formula, symmetry, method, remark, ΔE_mix vs. Fm-3m BaS and Fm-3m BaO [meV atom⁻¹]
tetragonal Ba2SO, P4/mmm, LDA, doubtful: the cell and its end members may not have kept one structure, 230.0
cubic Ba4SO3, Pm-3m, PBE, doubtful: it includes the strain energy of another functional's geometry, 171.9